orthorhombic In₃P₂As(100) in Imm2, d_slab = 8.4 Å by r2SCAN => specific surface energy 0.65 J/m^2
α-PbO2-type GeO₂(100), d_slab = 8.6 Å by MACE-MPA-0 (machine-learned potential) => specific surface energy 1.45 J/m^2
ScCuS2 in P3m1, (11-20) surface, 7.4 Å film by PBE (remark: doubtful: it includes the strain energy of another functional's geometry) => specific surface energy 0.54 J/m^2
CdCl2 in Pnnm, (001) surface, 3.9 Å film by rSCAN (remark: doubtful: it includes the strain energy of another functional's geometry) => specific surface energy 0.16 J/m^2
hexagonal KMo₃S₃(0001) in P6₃/m, d_slab = 4.4 Å by PET-OMAD-S (machine-learned potential) => specific surface energy 0.94 J/m^2
rhombohedral InBNAs(11-20) in R3m, d_slab = 3.5 Å by PBEsol => specific surface energy 0.72 J/m^2
orthorhombic LiMgN(001) in Pnma, d_slab = 10.0 Å by PBE (remark: doubtful: it includes the strain energy of another functional's geometry) => specific surface energy 1.82 J/m^2
galena (PbS) in Fm-3m, (110)-oriented surface, d_slab = 6.3 Å by PBEsol => specific surface energy 0.66 J/m^2